| compound | system | functional | remark | mean abs(C_Q) of Ga-71 over all sites [MHz] | average magnitude of C_Q(⁷¹Ga) for the 31 Ga atoms bonded to 4 O [MHz] | average magnitude of C_Q(⁷¹Ga) for the 28 Ga atoms bonded to 5 O [MHz] |
|---|---|---|---|---|---|---|
| amorphous gallium zinc oxide with an atomic Ga:Zn ratio of 5:1 | 60 Ga atoms, defect-free, melt-quenched sample 4 | LAK on r2SCAN geometries | such values missed their lab check; a learned potential made the glass | 16.4 | 17.8 | 15.4 |